the study of adsorption in HSE06+D4 (starting from r²SCAN's structures) predicts that the (001) surface of HfSb [Cmcm] has a hydrogen adsorption energy E_ads at the HSE06-D4 level of -0.941 eV.

r²SCAN+rVV10 gives the (11-20) facet of hexagonal KMo3Te3 [P63/m] a surface energy γ of 0.34 J/m².